non-crystalline InGaZnO4, O atom (bonded to 1 In, 1 Ga and 2 Zn; to 1 In, 1 Ga and 1 Zn without the defect; 3.79 Å from the defect) at an O vacancy (charge +2; the missing O was bonded to 1 In, 1 Ga and 1 Zn; nearest metals In at 2.1 Å, Ga at 2.3 Å, Zn at 2.4 Å, In at 3.0 Å and In at 3.4 Å) by r2SCAN (remark: not checked against measurements; a learned potential made the glass; without the cell's charged background, about 0.2 eV higher per unit of positive charge; with the core hole its sign may differ) → initial-state O 1s core-level binding energy shift relative to the O average in the defect-free film 0.22 eV, defect-induced initial-state shift in the O 1s binding energy of the same atom -0.05 eV
non-crystalline SiO2 carrying 4.1 OH per nm² of surface, Zr atom (bonded to 4 N, and to 2 O of the surface) of intact adsorbed Zr(NMe2)4, at a coverage of 0.69/nm² by PBEsol ΔSCF on r2SCAN+rVV10 geometries (remark: its lab check passed, but had no case like this; one small patch, and a learned potential made the glass; the surface is metastable, as it has a lower form; its calibration, in a metal, may not carry over; at best metastable, as a reacted form is lower; less sure for a transition metal in a compound) → Zr 3d5/2 core ionization energy (relative to the vacuum level of the surface with no adsorbate, calibrated using one experimental peak) 185.41 eV